crystal, space group, case, theory, result
Ca2SbI, P3m1, -, DFT-PBEsol, elastic modulus C33 51.29 GPa; elastic modulus C44 0.51 GPa; Hill-averaged Poisson ratio 0.416
orthorhombic Cd3Hg2Se4Te, "Imm2, #44", -, PBE0-1/3, atomic volume 30.0 Å^3/atom
MoCu3RuNi3, Cm, -, vdW-DF-cx, D(E) averaged from about 0.4 eV below to about 0.4 eV above E_F 1.001 states/eV per atom
orthorhombic GeN, "Pnnm, #58", -, HSE03, atomic volume 14.7 Å^3/atom
monoclinic NaHO, -, -, SevenNet-0+D3(BJ) (machine-learned potential), bulk modulus 28 GPa
tetragonal Y2HfIr3, "P4/mmm, #123", -, DFT (LDA), calculated band-gap energy 0.00 eV
tetragonal VAu, "P4/mmm, #123", -, PET-OMat-S (machine-learned potential), atomic volume 15.7 Å^3/atom
tetragonal Fe3Cu, "P4/mmm, #123", lattice parameters set to Fe3Ir values, DFT-PBEsol, mean nearest-neighbour distance 2.516 Å; avg. NN distance at the Cu site (8 neighbors) 2.516 Å